compound	symmetry	case	functional	remark	result
Al2Rb2As2O7	Imm2, No. 44	-	r2SCAN	doubtful	direction-averaged hole mass mh (harmonic mean) 2.378 m₀
MoSeTe	C2/m, No. 12	-	LDA	-	direction-averaged hole mass mh (harmonic mean) 1.288 m₀
SnSSe	C2/m, No. 12	isolated sheet, 3 layers thick	PBE+D3(BJ)	-	direction-averaged hole mass mh (harmonic mean) 0.742 m₀
CdPb4STe4	R3m, No. 160	-	PBEsol	-	direction-averaged hole mass mh (harmonic mean) 0.203 m₀
PbGe3Te4	Cm, No. 8	-	PBEsol	doubtful	direction-averaged hole mass mh (harmonic mean) 0.101 m₀
Ga3AsSbP	Cm, No. 8	-	r2SCAN	-	direction-averaged hole mass mh (harmonic mean) 0.146 m₀
B3P2N	Cmc2_1, No. 36	-	r2SCAN	-	direction-averaged hole mass mh (harmonic mean) 0.536 m₀
Mg4H2O5	P-3m1, No. 164	-	r²SCAN+rVV10	-	direction-averaged hole mass mh (harmonic mean) 1.114 m₀
InAlTe2	P-6m2	-	rSCAN	-	direction-averaged hole mass mh (harmonic mean) 0.309 m₀
LaScO3	C2/m	-	PBE	-	direction-averaged hole mass mh (harmonic mean) 2.217 m₀
alpha-As2Te3	-	isolated sheet, layer count 1	r²SCAN+D3(BJ)	-	direction-averaged hole mass mh (harmonic mean) 0.242 m₀
BNbO4	I4_1/amd, No. 141	-	PBEsol	-	direction-averaged hole mass mh (harmonic mean) 1.805 m₀
α-MoHg2O4	-	isolated sheet, layer count 1	LDA	doubtful	direction-averaged hole mass mh (harmonic mean) 0.978 m₀
ordered ZnTe0.75Se0.25	P-43m, No. 215	-	PBEsol+D3(BJ)	-	direction-averaged hole mass mh (harmonic mean) 0.197 m₀; G_Hill 22.44 GPa; aggregate Young's modulus Y (VRH) 59.29 GPa; single-crystal elastic constant C11 74.13 GPa; single-crystal elastic constant C12 45.68 GPa; single-crystal elastic constant C44 30.47 GPa
Sb2AsPO10	C2, No. 5	-	PBE	-	direction-averaged hole mass mh (harmonic mean) 2.365 m₀; E_mix (ref. SbPO5 and SbAsO5, both C2/c) 7.593 meV atom⁻¹
Al6As2PSb3	Cm, No. 8	-	PBE	-	direction-averaged hole mass mh (harmonic mean) 0.198 m₀; G_Hill 34.00 GPa; aggregate Young's modulus Y (VRH) 85.28 GPa; highest Gamma-point phonon wavenumber of the calculated cell 385.5 cm-1; E_mix (ref. Al2AsSb and Al2PSb, both R3m) -0.445 meV atom⁻¹; ν_VRH 0.254
pyrite-type MgTe2	Pa-3, No. 205	-	r2SCAN	-	direction-averaged hole mass mh (harmonic mean) 0.563 m₀
GaInS3	R3c, No. 161	-	SCAN	-	direction-averaged hole mass mh (harmonic mean) 0.624 m₀
MoSTe	Cm, No. 8	-	LDA	-	direction-averaged hole mass mh (harmonic mean) 1.127 m₀
SnSiGe2O8	Immm	-	PBEsol	-	direction-averaged hole mass mh (harmonic mean) 1.327 m₀; G_Hill 116.8 GPa; aggregate Young's modulus Y (VRH) 298.1 GPa; highest Gamma-point phonon wavenumber of the calculated cell 849.7 cm-1; E_mix (ref. SnGeO4 and SiGeO4, both Cmmm) 36.09 meV atom⁻¹
GeBi2Se2Te2	R3m	-	rev-vdW-DF2	-	direction-averaged hole mass mh (harmonic mean) 0.234 m₀
Pb2ZrHfO6	I4/m	-	mBJ	-	direction-averaged hole mass mh (harmonic mean) 0.819 m₀
3R-WS2	R3m	sheet, 1 layer	PBE+D3(BJ)	-	direction-averaged hole mass mh (harmonic mean) 0.417 m₀
SnGeSeTe	Pm, No. 6	isolated sheet, layer count 1	rev-vdW-DF2	-	direction-averaged hole mass mh (harmonic mean) 0.144 m₀
CdPbSe2	Pmn2_1, No. 31	-	PBEsol	-	direction-averaged hole mass mh (harmonic mean) 0.350 m₀; G_Hill 17.07 GPa; aggregate Young's modulus Y (VRH) 45.66 GPa; ν_VRH 0.337; polycrystalline P-wave velocity 3.031 km s⁻¹
SnBiSbTe4	C2/m	sheet, 2 layers	r²SCAN+rVV10	-	direction-averaged hole mass mh (harmonic mean) 0.291 m₀
Al3AsPSb	C2221	-	PBEsol	-	direction-averaged hole mass mh (harmonic mean) 0.243 m₀; G_Hill 36.38 GPa; aggregate Young's modulus Y (VRH) 92.83 GPa; highest Gamma-point phonon wavenumber of the calculated cell 401.8 cm-1; E_mix (ref. Al3As2Sb and Al3P2Sb, both I-4m2) 0.262 meV atom⁻¹; ν_VRH 0.276
Cs2LiGaH6	P-3m1	-	PBEsol	doubtful	direction-averaged hole mass mh (harmonic mean) 0.816 m₀
Li2AgNbS4	P-42m	-	PBEsol	doubtful	direction-averaged hole mass mh (harmonic mean) 1.464 m₀
B2PN	Cm	-	r2SCAN	-	direction-averaged hole mass mh (harmonic mean) 0.488 m₀; E_mix (ref. BN and BP, both P63mc) 552.5 meV atom⁻¹
HgPbTe2	R3m, No. 160	isolated sheet, 2 layers thick	SCAN	-	direction-averaged hole mass mh (harmonic mean) 0.295 m₀
NbAu3Se3S	R3m, No. 160	-	PBE	-	direction-averaged hole mass mh (harmonic mean) 0.458 m₀; G_Hill 17.28 GPa; aggregate Young's modulus Y (VRH) 43.98 GPa; highest Gamma-point phonon wavenumber of the calculated cell 359.2 cm-1